Ni2Si (Pnma), dissolved Cu, rich limits set by the pure elements or spontaneous vacancies, ignoring other compounds | optB86b-vdW on r²SCAN geometries (remark: the same calculation in r2SCAN missed its lab check) | Q (V_Ni mechanism, equilibrium, Ni-rich, from the most stable site) 3.36 eV | equilibrium activation energy for diffusion by the Ni vacancy mechanism, relative to its most stable site (Si-rich limit) 1.43 eV
the aqueous oxidation of the Si-Si bond of SiF3-SiH2CH3 (a cluster model of carbon-doped silicon) by peracetic acid, 3 further explicit waters, etchant at 1 mol/L, multistep oxidation | LC-ωPBE-D3(BJ)/SMD//B3LYP-D4 (remark: this method missed its lab check; the change with temperature is unreliable) | log10 of the Eyring rate constant per bond (s⁻¹) at 80 °C and 1 M etchant 0.3
InP (indium phosphide), phosphorus-on-indium antisite defect adjacent to indium-site cadmium, charge +1, atom: P with 4 P at 2.21 to 2.25 Å, part of the defect | PBEsol ΔSCF on r²SCAN geometries (remark: such values missed their lab check, which had only other elements; one k-point can split like atoms by about 0.3 eV) | binding-energy shift of the P 2p photoemission peak from its position in the defect-free material 3.12 eV
cubic TiN (titanium nitride) (Fm3̄m), titanium-site calcium, rich limits from the elemental reference phases or the onset of spontaneous vacancy formation, neglecting secondary compound phases | RPBE on r²SCAN geometries (remark: not checked against measurements) | defect formation energy of dissolved Ca, Ti-rich chemical potentials, bulk Ca reference 1.26 eV | defect formation energy of dissolved Ca, N-rich chemical potentials, bulk Ca reference -0.51 eV
Co(CH3N(CH2)CH2CH2N(CH3)CH3) adsorbed on Al/Co-terminated CoAl(110) precovered with 2.2 I per nm², supercell area of 0.91 nm² | rev-vdW-DF2 | minimum Co(ads)-Co(surf) bond distance 2.32 Å | minimum bond length from adsorbed-species cobalt to surface aluminum 2.39 Å | minimum bond length from adsorbed-species carbon to surface cobalt 2.07 Å | minimum bond length from adsorbed-species carbon to surface aluminum 2.48 Å | minimum bond length from adsorbed-species hydrogen to surface cobalt 1.75 Å | carbon–hydrogen bond length in the adsorbate 1.17 Å
the reaction (CH3)2NNH2* → CH3N(CH2)NH2* + H* on Mo(110) precovered with 10.7 CO per nm², 1.12 nm² cell | RPBE//rev-vdW-DF2 (remark: the barrier may be too high, as the path starts above the reactants' lowest state; further bonds break past the saddle) | coverage-induced shift of the transition-state energy from its clean-surface value, both relative to the gas phase 2.26 eV
H-occupied O vacancy in amorphous In-Y oxide with In:Y = 5:1 | DD-PBE0 (remark: a learned potential made the glass; not checked against measurements; leaves out levels buried in the valence band; some of its traps are shallow in r2SCAN, and may ionise in a larger cell) | σ of the occupied KS defect level over sites, charge -1 0.29 eV
Ga-Zn-O in the amorphous phase (Ga:Zn at. ratio 2:1), Ga atom (bonded to 5 O at 1.89 to 2.03 Å), pristine, quenched model 3 | LAK on r²SCAN geometries (remark: such values missed their lab check; a learned potential made the glass) | NQCC C_Q for Ga-71 -17.6 MHz
wurtzite CdS, cadmium-site potassium | r²SCAN+rVV10 with HSE06 band edges + a polaron self-interaction correction (remark: a charge may not be stable; this method missed its lab check on levels) | E_ZPL (electron capture, initial charge 0) 1.58 eV | reorganisation energy λ for electron capture by a centre of charge 0 0.37 eV | ⟨ħω⟩ (e⁻ capture, initial q = 0) 22 meV | lower limit of the Huang-Rhys parameter for electron capture at q = 0 17.0 | classical ΔEb for nonradiative electron capture at charge 0 0.98 eV | emission linewidth at 300 K for electron capture by the 0 charge state 0.34 eV
In-Ga-O in the amorphous phase (In:Ga at. ratio 1:5), O atom (neighbours Ga at 1.88 Å (which has 5 O), Ga at 2.01 Å (5 O), In at 2.23 Å (5 O), In at 2.65 Å (6 O)), melt-quench model no. 5, without defects, 1 eV smearing, energy calibration from the experimental ZnO peak position | r²SCAN with half a core hole (remark: such values missed their lab check; a learned potential made the glass) | oxygen K-edge photoabsorption onset (defined by σ reaching 0.25 Mb) 531.81 eV | normalized first moment of the O K-edge XAS spectrum over 528–548 eV 538.85 eV | position of the 1st of 3 absorption peaks at the O K edge 534.4 eV | energy position of oxygen K-edge XANES peak 2 of 3 538.8 eV | O K-edge photoabsorption peak location (no. 3 of 3) 541.1 eV
one cesium atom on an unsupported InSe monolayer with one selenium vacancy on the upper side | RPBE on r²SCAN+rVV10 geometries (remark: not checked against measurements; may not be converged) | through-layer migration barrier for an atom landing on the upper face, relative to its landing site 3.01 eV | through-layer migration barrier for an atom landing on the lower face, relative to its landing site 3.17 eV
silver (111) surface, bare before adsorption, with 4.6 × 10¹⁴ Br atoms/cm² adsorbed, 0.86 nm² supercell | rev-vdW-DF2//r²SCAN+rVV10 (remark: r2SCAN+rVV10 missed its lab check on level shifts) | surface work function 5.55 eV | ΔΦ relative to the unmodified surface 0.82 eV
amorphous mixed oxide of indium, gallium and zinc in the atomic proportions 3:2:1, O atom (bonded to 2 In and 1 Ga; 1.96 Å from the defect) at an O vacancy (charge +2; the missing O was bonded to 1 In and 2 Ga; nearest metals In at 2.3 Å, Ga at 2.3 Å, Ga at 2.4 Å, In at 2.9 Å and In at 3.4 Å) | r²SCAN (remark: such values missed their lab check; a learned potential made the glass; includes a lasting rearrangement of the glass; the sign means little, as η is near 1) | ¹⁷O quadrupolar coupling constant C_Q 5.52 MHz | asymmetry parameter η of the electric field gradient tensor 0.90
amorphous-phase In₂O₃, O atom (bonded to 4 In; 2.66 Å from the defect) at an O vacancy with one H 2.8 Å away (charge -1; as H on metal; the missing O was bonded to 4 In; the metals nearest to the vacant site are In at 1.8 Å, In at 2.1 Å, In at 2.1 Å, In at 2.6 Å and In at 3.7 Å) | r²SCAN (remark: such values missed their lab check; a learned potential made the glass; it may ionize in a larger cell; metals trap two of the electrons, and in HSE06 such forms are almost never as stable as charge +1) | ¹⁷O quadrupolar coupling constant C_Q 2.79 MHz | asymmetry parameter η of the electric field gradient tensor 0.57
melt-quenched amorphous InGaZnO₄ (quench rate 3 K/ps), Zn atom (bonded to 4 O and 1 H; to 4 O without the defect; 1.73 Å from the defect) at an O vacancy holding one H (charge -1; as H on metal; the missing O was bonded to 1 In, 1 Ga and 1 Zn; nearest metals Zn at 1.7 Å, In at 2.0 Å, Ga at 2.6 Å, Ga at 3.4 Å and Ga at 3.6 Å) | r²SCAN (remark: not checked against measurements; a learned potential made the glass; metals trap two of the electrons, and in HSE06 such forms are almost never as stable as charge +1; without the cell's charged background, about 0.2 eV higher per unit of positive charge; with the core hole its sign may differ) | ΔEB(Zn 1s, initial state) with respect to the pristine-film Zn average 0.03 eV | ΔEB(Zn 1s, initial state) with respect to the same site in the defect-free cell 0.28 eV
antipolar Pbca-ZrO₂ with 6.25% of the host cations replaced by gallium and 1.56% of the oxygen sites left vacant to compensate, polar-phase (111) in-plane lattice, ε∥ = -1%, this phase in its lowest-energy epitaxial orientation, single quasirandom Zr₃₀Ga₂O₆₃ supercell | r²SCAN+rVV10 | Bader charge of Ga (average) 2.01 e | Bader charge of Zr (average) 2.68 e | Bader charge of O (average) -1.34 e
gas-phase ligand-exchange reaction TaH₃Br₂ + BH₃ → TaH₄Br + BH₂Br | r²SCAN-D4//ωB97X-D3(BJ) (remark: not checked against measurements) | enthalpy of reaction at 298 K 118.5 kJ/mol
SiCl₂I₂(ads) → SiClI₂(ads) + Cl(ads) on Ti₅Si₃(0001) with mixed Si/Ti termination | rev-vdW-DF2 (remark: this method missed its lab check; the program warned about an electronic state; it probably has a faster way to split; only an estimate, as no saddle converged; a reactant or product has no intact minimum) | energy of the activated complex relative to the reactant in the gas phase -2.99 eV
α-cristobalite SiO₂(101) at a hydroxyl coverage of 4.9 nm⁻² (one OH per silanol Si), reaction O-InEt2* + H2O → O-InEt(OH)* + C2H6 (co-reactant's ligand exchange; following O-H* + InEt3 → O-InEt2* + C2H6; the grafted In is bonded to one O and one OH of the surface), cell area 1.63 nm² | HSE06-D3(BJ)//r²SCAN+rVV10 with a CCSD(T) cluster correction (remark: not checked against measurements; includes a rearrangement of the surface) | adsorption energy E_ads of the reactant (negative = exothermic) -0.74 eV
SiH₂Cl₂ on the Si-terminated tetragonal WSi₂(112) surface at an initial Br coverage of 6.4 atoms/nm², supercell area of 1.24 nm² | rev-vdW-DF2 (remark: the surface itself rearranges; an adsorbed state may be short-lived; the layer has a lower arrangement that the search missed) | largest Cl-Si bond length inside the adsorbate 2.07 Å | silicon–hydrogen bond length in the adsorbate 1.48 Å
beta-Si₃N₄, silicon-site phosphorus adjacent to silicon-site germanium, charge 0, spin 1/2, about C1 symmetry, nucleus: Ge with 4 N at 1.86 to 2.02 Å, part of the defect and with the most spin | r²SCAN on HSE06 geometries (remark: this charge is never the stable one) | ⁷³Ge NQCC (eQV_zz/h) 28.7 MHz | net unpaired spin inside the atomic Voronoi polyhedron 0.370 electrons
Ga-Zn-O in the amorphous phase (Ga:Zn at. ratio 1:5), O atom (bonded to 2 Ga and 1 Zn; 2.88 Å from the defect) at an O vacancy holding one H (charge -1; as H on metal; the missing O was bonded to 1 Ga and 3 Zn; nearest metals Ga at 1.6 Å, Zn at 1.8 Å, Zn at 2.1 Å, Zn at 2.7 Å and Ga at 3.2 Å) | LAK on r²SCAN geometries (remark: such values missed their lab check; a learned potential made the glass; metals trap two of the electrons, and in HSE06 such forms are almost never as stable as charge +1) | ¹⁷O quadrupolar coupling constant C_Q 5.57 MHz
amorphous mixed oxide of indium, gallium and zinc in the atomic proportions 5:1:3, O atom (bonded to 2 In and 1 Ga; 2.82 Å from the defect) at interstitial H (charge -1; as H on metal; nearest metals In at 1.8 Å, In at 1.9 Å, Zn at 2.8 Å, Ga at 2.9 Å and Zn at 3.2 Å) | LAK on r²SCAN geometries (remark: such values missed their lab check; a learned potential made the glass; usually not the lowest form at this charge) | ¹⁷O quadrupolar coupling constant C_Q 4.82 MHz
originally adsorbate-free Si(100) with buckled dimer rows in p(2×2) order, with 1.7 I nm⁻² added by adsorption, 1.18 nm² supercell | r²SCAN+rVV10 (remark: this method missed its lab check on level shifts) | valence band maximum of the slab's upper half relative to vacuum -5.47 eV | CBM of the slab's upper half vs. vacuum -4.92 eV
bare rutile TiO2(110), ordered monolayer of the amine C4H11N (R-NH2 → RNH2*, R = butyl), 3.49 molecules per nm², 2 per cell | rev-vdW-DF2 (remark: this kind of calculation missed its lab check; sensitive to the slab's thickness) | film thickness from the topmost atom of the uncoated substrate to the topmost atom of the monolayer, ignoring hydrogen 3.6 Å
bare rutile GeO2(110), ordered monolayer of C6H6O (R-OH → RO* + H*, R = phenyl, H* on a surface anion) | BEEF-vdW on rev-vdW-DF2 geometries (remark: this kind of calculation missed its lab check; sensitive to the slab's thickness; at one density or more, protons moved, so the layer isn't quite the equation's product) | packing density with the lowest energy per molecule among 2.8, 3.74 and 4.2 2.80 molecules/nm²
interstitial W atom in amorphous hydrogenated silicon carbonitride, a-SiCN:H, containing 21 at.% H, charge: 0, configurational average over supercells | r²SCAN (remark: the glass is a bond-switching model) | Q_Bader(W) at the saddle point of the migration path 1.01 e | total spin moment at the transition state (TS) of the hop 1 Bohr magnetons | W nearest-neighbor distance at the top of the migration barrier 2.04 Å | strain energy of the amorphous host at the migration saddle point 5.56 eV
H adatom on Ni/Si-terminated NiSi(111) at an initial I coverage of 5.2 nm⁻², supercell area of 1.16 nm² | RPBE//rev-vdW-DF2 (remark: the same calculation in rev-vdW-DF2 missed its lab check on clean surfaces) | E_form (ref. H₂(g)) 0.04 eV | adsorption energy penalty vs. the clean surface (positive = weaker binding) 0.57 eV
clean Rh(111), surface Rh atom (bonded to 9 Rh, and to Si of the adsorbate; 0.1 Å above the adsorbate-free surface's top heavy atom) beside reacted SiHCl3 (split into Cl2Si (on Rh), H (on Rh) and Cl (on Rh)), surface concentration Γ = 1.01 nm⁻² | RPBE ΔSCF on r²SCAN+rVV10 geometries (remark: its lab check passed, but had no case like this; other products may be lower) | Rh 3d5/2 binding energy (referenced to the Fermi level, calibrated to one measured line) 306.94 eV | Rh 3d5/2 binding energy shift relative to the substrate peak -0.28 eV
Ga-Zn-O in the amorphous phase (Ga:Zn at. ratio 1:2), O atom (bonded to 2 Ga and 1 Zn at 1.85 to 1.99 Å), pristine, quenched model 7 | LAK on r²SCAN geometries (remark: such values missed their lab check; a learned potential made the glass) | ¹⁷O quadrupolar coupling constant C_Q 5.38 MHz
cubic AlSb (aluminum antimonide) (F4̄3m), shear plane (111), shear direction [112̄], remaining stresses zero | r²SCAN | strain normal to the shear plane at 1.4% shear strain 0.0 % | strain normal to the shear plane at 3.5% shear strain 0.1 % | strain normal to the shear plane at 7% shear strain 0.1 % | strain normal to the shear plane at 10.5% shear strain 0.1 % | strain normal to the shear plane at 14% shear strain 0.1 % | strain normal to the shear plane at 17.5% shear strain 0.0 %
monoclinic ZrO₂ (zirconium oxide) (P2₁/c), baddeleyite, a < b < c, β = 99°, uniaxial tensile stress along [010] | r²SCAN | deformation energy ΔE at 1% strain in tension 0.9 meV atom⁻¹ | deformation energy ΔE at 2.5% strain in tension 5.6 meV atom⁻¹ | deformation energy ΔE at 5% strain in tension 23.1 meV atom⁻¹ | deformation energy ΔE at 7.5% strain in tension 52.0 meV atom⁻¹ | deformation energy ΔE at 8.8% strain in tension 70.2 meV atom⁻¹ | deformation energy ΔE at 10% strain in tension 90.3 meV atom⁻¹